At the HSE06 ΔSCF on r2SCAN+rVV10 geometries level, a surface O atom (bonded to Si, and to Cu of the adsorbate; 0.4 Å below the adsorbate-free surface's top heavy atom) beside the adsorbed product of the step O-H* + Cu(dmap)2 → O-Cu(dmap)* + Hdmap (dmap = 1-dimethylamino-2-propoxo) on α-cristobalite SiO$_{2}$(101) with 4.9 Q³ silanols/nm² (areal coverage of 0.61 per square nanometer) (remark: its lab check passed, but had no case like this; the product may have lower forms) shows an E$_{B}$(O 1s) (adsorbate-free surface E$_{vac}$ = 0, calibrated to one experimental line) of 536.24 eV and a ΔBE(O 1s) vs. the substrate peak of -1.71 eV.
At the PBEsol ΔSCF on r2SCAN+rVV10 geometries level, an O atom (bonded to C, and to Hf of the surface; O-C 1.29 Å, O-surface Hf 2.13 Å) of intact adsorbed CoCp(CO)2 on clean ($\bar{1}$11) face of HfO$_{2}$ in the monoclinic phase (areal coverage of 0.76 per square nanometer) (remark: its lab check passed, but had no case like this) shows an E$_{B}$(O 1s) (adsorbate-free surface E$_{vac}$ = 0, calibrated to one experimental line) of 536.37 eV and a ΔBE(O 1s) vs. the substrate peak of 0.72 eV.